{"compound": "low-density a-InGaZnO4 model with ρ = 5.53 g·cm⁻³", "system": "Zn atom (bonded to 4 O; 3.06 Å from the defect) at an O vacancy holding one H (charge +1; as H on metal; the missing O was bonded to 1 Ga and 2 Zn; nearest metals Ga at 1.7 Å, Zn at 1.8 Å, Zn at 2.4 Å, Zn at 3.3 Å and Zn at 3.4 Å)", "method": "HSE06 on r2SCAN geometries", "remark": "such values missed their lab check; a learned potential made the glass", "⁶⁷Zn C_Q [MHz]": 18.1}